Computed values

gaseous BMe2(NH2), name: aminodimethylborane; ωB97M-V//ωB97X-D3(BJ); energy change of the cation on relaxation from the neutral geometry: -0.75 eV
gaseous TiCl2Br, name: bromodichlorotitanium; ωB97M-V//ωB97X-D3(BJ); energy change of the cation on relaxation from the neutral geometry: -0.28 eV; E(anion//anion) − E(anion//neutral): -0.44 eV
gaseous SnH3(CF3), name: trihydrido(trifluoromethyl)tin; ωB97M-V//ωB97X-D3(BJ); energy change of the cation on relaxation from the neutral geometry: -1.36 eV
gaseous Ir(EtCp)(CO), name: carbonyl(ethylcyclopentadienyl)iridium; ωB97M-V//ωB97X-D3(BJ) (remark: a ground state's spin is unsure); energy change of the cation on relaxation from the neutral geometry: -0.37 eV; E(anion//anion) − E(anion//neutral): -0.25 eV